spin-polarized r2SCAN+rVV10 on geometries relaxed without spin predicts that a shorted capacitor of polar (Pca21) ZrO2 (001) between Mo-ended MoN(0001) electrodes (8 cation planes thick, NiAs-type MoN strained to fit the film, abrupt single-domain model, polarization counted from cubic fluorite) (remark: the same calculation in r2SCAN+rVV10 missed its lab check; the electrode is strained by up to 7.6%; includes any change in the interface's bonding) has a change in electron barrier height on polarisation reversal (pointing away from the electrode minus towards it) of -0.87 eV. DFT-r2SCAN predicts that a free-standing 1.13 nm thick (112) film of NbAs (I41md) (10 atomic layers, unlike faces with the top one Nb-terminated, with 3.2 Cl atoms/nm² adsorbed in an ordered layer on the top face) (remark: magnetic here, unlike the bulk, perhaps spuriously; functionals differ widely on its moments) has a max. site magnetic moment of 0.74 μB, a minimum atomic magnetic moment m_min (negative when opposite to the largest moment) of -0.03 μB and a summed site magnetic moments Σm_i per 21-atom cell of 2.42 μB. r2SCAN+rVV10 gives BaZrO₃ perovskite with combined La_Ba and K_Ba substitution (1 and 1 per 8 f.u.) (space group P4̄m2, lowest-energy configuration sampled, fully relaxed at zero pressure) (remark: not checked against measurements) an effective coordination number of K of 10.7, a largest K displacement magnitude u_max from ideal positions of 0.00 Å, a mean bond distance around La of 2.740 Å, a length of the shortest bond to any lanthanum atom of 2.664 Å, an effective coordination number of La of 10.1 and a largest La displacement magnitude u_max from ideal positions of 0.00 Å. DFT-HSE06 gives a Cu atom occupying a Sn lattice site (Cu(Sn)) in tetragonal rutile tin dioxide (charge state 0, total spin 3/2, approximate point group C2v) (remark: the ground state is unsure) a net spin magnetization summed over all Cu sites of 1.09 electrons, a net spin magnetization summed over all O sites of 1.92 electrons and a net spin magnetization summed over all Sn sites of -0.01 electrons. DFT-r2SCAN gives a Li–N defect pair (Li(Ga)–N(O)) in beta-gallium oxide (charge +2, at a 3-fold site of O and a 4-fold site of Ga, C1 symmetry, atom: the defect's Li, with 4 O, 1 N and 1 Ga as neighbours) an Einstein frequency along the stiffest axis (all other atoms fixed) of 659 cm^-1, an Einstein wavenumber along the intermediate principal axis (all other atoms fixed) of 553 cm^-1 and an Einstein wavenumber along the softest principal axis (all other atoms fixed) of 283 cm^-1. DFT-r2SCAN gives an In atom (bonded to 6 O; 2.58 Å from the defect) at interstitial H (charge +1; as a hydroxyl; nearest metals Zn at 2.5 Å, In at 2.6 Å, Zn at 2.6 Å, Zn at 2.6 Å and In at 3.0 Å) in amorphous In-Zn oxide (In:Zn = 1:2) (remark: not checked against measurements; a learned potential made the glass; includes a lasting rearrangement of the glass; without the cell's charged background, about 0.2 eV higher per unit of positive charge; with the core hole its sign may differ) a ΔEB(In 1s, initial state) with respect to the pristine-film In average of 0.07 eV and an initial-state contribution to the In 1s binding energy shift, referenced to the same atom with no defect present of 0.03 eV. r2SCAN ΔSCF on r2SCAN+rVV10 geometries gives a W atom (bonded to 6 F, and to O of the surface) of intact adsorbed WF6 on F/a-HfO₂ at 6.7 F atoms nm⁻² (surface concentration Γ = 0.84 nm⁻²) (remark: not checked against measurements; one small patch, and a learned potential made the glass; the surface is metastable, as it has a lower form; a bond of the surface opens; less sure for a transition metal in a compound) a W 4f7/2 XPS shift due to initial-state effects, relative to W with 6 bonded F neighbors in WF₆ vapor of -1.10 eV. DFT-r2SCAN predicts that an O atom (bonded to 3 In and 1 Ga; to 3 In without the defect; 3.03 Å from the defect) at an O vacancy holding one H (charge +1; as H on metal; the missing O was bonded to 3 In and 1 Ga; nearest metals In at 2.5 Å, In at 2.5 Å, In at 2.7 Å, Ga at 2.7 Å and In at 3.0 Å) in a-In-Ga-O (cation ratio In:Ga = 1:1) (remark: not checked against measurements; a learned potential made the glass; includes a lasting rearrangement of the glass; without the cell's charged background, about 0.2 eV higher per unit of positive charge; with the core hole its sign may differ) has a ΔEB(O 1s, initial state) with respect to the pristine-film O average of 0.14 eV and an initial-state contribution to the O 1s binding energy shift, referenced to the same atom with no defect present of 0.68 eV. RPBE on rescaled r2SCAN geometries gives a freestanding (110) thin film (t = 1.16 nm) of intermetallic Al₂Sc (Fd3̄m) (9-atomic-layer slab, Al termination on both surfaces, 300 K, current ∥ [001]) (remark: not checked against measurements) a conductance per unit width in the ballistic limit (Fermi energy shifted by -0.2 eV) of 8.41 G₀/nm, a conductance per unit width in the ballistic limit (Fermi energy shifted by -0.1 eV) of 7.71 G₀/nm, a conductance per unit width in the ballistic limit (Fermi energy shifted by +0.1 eV) of 4.80 G₀/nm and a conductance per unit width in the ballistic limit (Fermi energy shifted by +0.2 eV) of 6.13 G₀/nm. DFT-r2SCAN predicts that an O atom (bonded to 1 Ga and 2 Zn; 3.78 Å from the defect) at an O vacancy holding one H (charge +1; as H on metal; the missing O was bonded to 1 Ga and 3 Zn; nearest metals Ga at 1.8 Å, Zn at 2.0 Å, Zn at 2.3 Å, Zn at 3.1 Å and Ga at 3.4 Å) in a-Ga-Zn-O (cation ratio Ga:Zn = 1:2) (remark: not checked against measurements; a learned potential made the glass; includes a lasting rearrangement of the glass; without the cell's charged background, about 0.2 eV higher per unit of positive charge; with the core hole its sign may differ) has a ΔEB(O 1s, initial state) with respect to the pristine-film O average of -0.09 eV and an initial-state contribution to the O 1s binding energy shift, referenced to the same atom with no defect present of -0.01 eV. DFT-r2SCAN gives a freestanding (001) thin film (t = 1.23 nm) of palladium monosilicide (Pnma) (conduction along [010] at 300 K, partitioned by atomic-sphere projection weights, slab of 16 atomic layers cleaved to leave Si 0.73 Å above the underlying Pd plane on each face) a G_layer/G_total (ballistic, layer 1 from the top, Si) of 7.1 %, a G_layer/G_total (ballistic, layer 2 from the top, Pd) of 10.7 %, a G_layer/G_total (ballistic, layer 3 from the top, Pd) of 8.4 %, a G_layer/G_total (ballistic, layer 4 from the top, Si) of 3.3 %, a G_layer/G_total (ballistic, layer 5 from the top, Si) of 2.7 % and a G_layer/G_total (ballistic, layer 6 from the top, Pd) of 7.5 %. DFT-r2SCAN predicts that an O atom (bonded to 3 Ga; to 2 Ga without the defect; 2.82 Å from the defect) at an O vacancy holding one H (charge +1; as H on metal; the missing O was bonded to 3 Ga; nearest metals Ga at 1.6 Å, Ga at 1.9 Å, Ga at 3.0 Å, Ga at 3.2 Å and Ga at 3.6 Å) in amorphous Ga-Zn oxide (Ga:Zn = 5:1) (remark: such values missed their lab check; a learned potential made the glass; includes a lasting rearrangement of the glass) has a nuclear quadrupole coupling constant C_Q of ¹⁷O of 6.53 MHz and an EFG tensor asymmetry of 0.77. optB88-vdW//rev-vdW-DF2 predicts that N2H4 adsorbed on Mo(110) precovered with 1.7 C6H6 per nm² (1.75 nm² cell) (remark: the same calculation in rev-vdW-DF2 missed its lab check on clean surfaces; the clean surface's cell may differ in width) has an adsorption energy penalty vs. the clean surface (positive = weaker binding) of 0.34 eV. ωB97M-V/SMD//B3LYP-D4 gives the aqueous cleavage of the Sn-O bond of Sn(OH)-OSnOH (a cluster model of SnO) by HF (3 further explicit waters, etchant at 1 mol/L, a path on which the metal first binds the new group) (remark: this method missed its lab check; includes the metal's uptake of water; the metal may hold too few waters; forms with a further bridge, which can be much lower, were left out) a reactant complex (RC) electronic energy relative to infinitely separated reactants of -146.4 kJ/mol, an electronic energy of transition state 1 (tin–fluorine bond formation) referenced to the infinitely separated reactants of -138.1 kJ/mol, an Eel(intermediate) − Eel(separated reactants) with the bond intact and a new non-H2O ligand on the metal of -171.4 kJ/mol and a ΔEel(separated reactants → product complex) of -151.4 kJ/mol. DFT-r2SCAN gives an O atom (bonded to 1 Ga and 2 Zn; 2.82 Å from the defect) (the lower in coupling of 2 such) at an O vacancy holding two H (charge 0; as two H on metals; the missing O was bonded to 2 Ga and 1 Zn; nearest metals Ga at 2.0 Å, Zn at 2.0 Å, Ga at 2.3 Å, Ga at 3.2 Å and Ga at 3.2 Å) in a-Ga-Zn-O (cation ratio Ga:Zn = 2:1) (remark: such values missed their lab check; a learned potential made the glass) a nuclear quadrupole coupling constant C_Q of ¹⁷O of 5.30 MHz and an EFG tensor asymmetry of 0.22. rev-vdW-DF2 gives the reaction Ti(N(CH3)2)2Cl2* → Ti(N(CH3)2)2Cl* + Cl* on Al-terminated γ-TiAl(110) precovered with 7.3 CH3 per nm² (1.37 nm² cell) (remark: this method missed its lab check on clean surfaces' barriers; the barrier may be far too high, as the path may not begin at the reactant's lowest pose; the surface itself rearranges; counts from the reactant's rearranged layer; any barrier to entering the layer is left out) a transition-state energy relative to the gas-phase reactant of 0.21 eV. harmonic transition-state theory on RPBE//rev-vdW-DF2 gives the CF₃CHCHC(CF₃)O* → CF₃CCHC(CF₃)O* + H* step on a θ-CuAl₂(101) slab with mixed Al/Cu termination a log10 kb (s⁻¹ per site, unit coverages) at 300 °C of 3.8 and a log10 γ at 300 °C, γ = reaction probability per gas-surface collision of -9.4. r2SCAN+rVV10 gives a surface Si atom (bonded to Cl and 2 Ge, and to O of the adsorbate; 1.7 Å below the adsorbate-free surface's top heavy atom) beside adsorbed atomic O on (2×1)-reconstructed Si₀.₅Ge₀.₅(100) with each dimer atom capped by a single Cl (surface concentration Γ = 0.82 nm⁻²) (remark: one random arrangement of the alloy; a bond of the surface opens) an internuclear distance of the silicon-chlorine bond of 2.03 Å, a Si-Ge bond length (min) of 2.38 Å, a largest bonded Si–Ge distance of 2.46 Å and a r(Si_surf–O_ads) of 1.63 Å. PBEsol ΔSCF on r2SCAN+rVV10 geometries predicts that a C atom (bonded to H, 2 C and Mg; one of 4 alike) of intact adsorbed MgCp2 on clean GaN(101̄0) slab (surface concentration Γ = 1.01 nm⁻²) (remark: its lab check passed, but had no case like this; partly dissociated, with a bond stretched by over 18%) has a C 1s core-level binding energy (CLBE, from the surface's pre-adsorption vacuum level, aligned to one measured peak) of 289.76 eV. HSE06 (partly with r2SCAN force constants) + T-matrix and Boltzmann transport predicts that a Nb atom occupying a Ga lattice site (Nb(Ga)) in cubic gallium arsenide (defect charge +1, spin moment 1 μB, phonon-electron scattering not included) (remark: the same calculation in r2SCAN missed its lab check on dopants that give free carriers; the defect's scattering is probably a little low; leaves out scattering by the defect's spin or reorientation; from a small supercell, whose images affect the defect strongly) has a defect concentration for a 10% reduction in lattice thermal conductivity at room temperature of 1.1e+19 cm^-3 and a defect concentration for a 50% reduction in lattice thermal conductivity at room temperature of 1.7e+20 cm^-3. optB88-vdW on rev-vdW-DF2 geometries gives an ordered monolayer of the amine C12H27N (R-NH2 → RNH2*, R = dodecyl) on bare Ag(111) (remark: not checked against measurements; a small difference, which magnifies errors) a ΔE_rxn per additional molecule for a coverage change from 3.97 to 4.63 nm⁻² (exothermic if negative) of -1.6 eV. DFT-r2SCAN gives a freestanding (001) thin film (t = 3.66 nm) of zirconium trialuminide (I4/mmm) (D0₂₃, 25 layers, double-sided Al termination with the cleavage plane 2.14 Å above the next Al/Zr layer, 300 K, conduction along [010], sphere-projected per atom) a percentage of ballistic conductance due to states more than 75% localized within 5 Å of the surface of 11 %. RPBE predicts that solute Zn at the Σ9 (111)/(1̄1̄5) asymmetric grain boundary ([11̄0] tilt axis) in fcc copper (A = 1.00 nm² per solute) (remark: only its sign in r2SCAN was checked against measurements) has a change in Griffith work of interfacial separation per solute atom (Rice-Wang, negative if embrittling), solute kept at the site where cleavage finds it of -0.09 eV. PBE0-D3(BJ)/SMD//B3LYP-D4 gives Si–O bond cleavage in SiF₃-OSi(OH)₃ (a cluster model of SiO₂) by HF₂⁻ in aqueous solution (6 additional explicit H₂O, etchant at 1 mol L⁻¹, associative reaction path) (remark: this method missed its lab check; in ωB97M-V/SMD it lies below a neighboring minimum, so is no barrier from that side) a Gibbs energy ΔG of transition state 3 (hydrogen transfer step) with respect to infinitely separated reactants at 25 °C of -35.5 kJ/mol. ωB97M-V/SMD//B3LYP-D4 with no outer waters predicts that the [FeBr(H₂O)₅]⁺ cation in water (octahedral, S = 2) has a WBI(Fe–Br) of 0.34, a lowest Fe–OH2 Wiberg bond index of 0.13 and a max. WBI(Fe–OH2) of 0.15. DFT-HSE06 gives O on N's site with added H near the interface of Si3N4 on the polar faces of Al0.25Ga0.75N (4.1 Å into the Al0.25Ga0.75N from interface 1, the metal face, (0001), of Al0.25Ga0.75N against Si3N4) (remark: one site in one model; this method missed its lab check) an isotropic 69Ga hyperfine parameter at the most spin-polarized atom in charge state +1 of 1099.4 MHz. DFT-HSE06 gives interstitial F next to interstitial O in diamond cubic Si (Fd-3m) (net spin 1 μB at charge 0 and 0 μB at charge -1, in a metastable form at charge 0) (remark: one charge is never the lowest (negative U); such energies were too low in their lab check) a vertical emission energy for radiative electron capture at charge state 0 of 0.41 eV and a vertical photoionisation energy for hole release from charge state 0 of 0.73 eV. rev-vdW-DF2 gives Nb replacing one Pd atom in isolated 1L pentagonal PdSe₂ (remark: such values missed their lab check) a trap level Et − Ev (+1/0) of 0.18 eV, a trap depth Ec − Et (+1/0) of 1.21 eV and an absolute (+1/0) transition level (vacuum level = 0) of -5.42 eV. r2SCAN-D4/SMD//B3LYP-D4 with no outer waters predicts that the aqueous conversion of [Sc(C2H5O7P2)(H2O)4] (pentagonal bipyramidal, singlet, ligand bound by 3 phosphoryl O, protonated at alcohol O and phosphoryl O) to [Sc(C2H6O7P2)(OH)(H2O)3] (octahedral, singlet, ligand bound by 2 phosphoryl O, protonated at alcohol O and phosphoryl O ×2) (balanced by liquid water; ligand, in any protonation state: 1-hydroxyethane-1,1-diphosphonate) (remark: not checked against measurements) has a ΔG°(25 °C) of 8.2 kJ/mol. PBEsol on rescaled r2SCAN geometries gives a freestanding (112̄0) thin film (t = 1.23 nm) of intermetallic Cu₂Al₃ (P3̄m1) (6-layer slab at 300 K, current in the [0001] direction) (remark: not checked against measurements) a conductance per unit width in the ballistic limit (Fermi energy shifted by -0.2 eV) of 8.39 G₀/nm, a conductance per unit width in the ballistic limit (Fermi energy shifted by -0.1 eV) of 8.34 G₀/nm, a conductance per unit width in the ballistic limit (Fermi energy shifted by +0.1 eV) of 8.41 G₀/nm and a conductance per unit width in the ballistic limit (Fermi energy shifted by +0.2 eV) of 8.50 G₀/nm. DFT-PBEsol gives the band of the O-C stretch of CH3 bonded to O (mixed with the Hf-O stretch of O bonded to C and Hf; the highest in wavenumber of 3 such; one mode per cell) at the reacting site before the step O-Hf(OMe)3* + H2S → O-Hf(OMe)2(SH)* + MeOH (earlier: Hf(OMe)4 monomer binds at O-H and loses OMe as MeOH) on (101)-oriented alpha-cristobalite SiO₂ with 4.9 Q3 Si-OH surface sites per nm² (1.6 nm² supercell) (remark: not checked against measurements) an infrared intensity per cell for polarization perpendicular to the surface of 170 km/mol. rev-vdW-DF2 predicts that the cyclopentadienyl complex Al(CH₃CH(CH₂)CH₃)2Cp adsorbed on the Al-terminated (101̄1) surface of Ni₂Al₃ (remark: this method missed its lab check; an adsorbate's ring lies on the surface, and has nearly left its metal) has an energy of formation from gaseous Al(CH₃CH(CH₂)CH₃)2Cp of -2.06 eV and a formation energy, ΔE_form, using solid Al, CH₄ gas and H₂ gas as references of 8.83 eV.